First-principles data

CoAgAl5 [R3m] by EAM (force field) (remark: doubtful: it relaxed to a cell whose proportions differ from the given one's by over 8%) => Voigt–Reuss–Hill shear modulus 34.62 GPa, VRH Young's modulus 92.63 GPa, elastic constant C11 164.2 GPa, elastic constant C12 80.81 GPa, elastic constant C13 66.28 GPa, elastic constant C33 117.9 GPa
Sn₂Cd₃Se₃Te₂ [R3̄m, No. 166] by PET-MAD-S 1.6 (machine-learned potential) => Voigt–Reuss–Hill shear modulus 22.27 GPa, VRH Young's modulus 58.57 GPa, elastic constant C11 81.75 GPa, elastic constant C12 39.33 GPa, elastic constant C13 38.44 GPa, elastic constant C33 79.13 GPa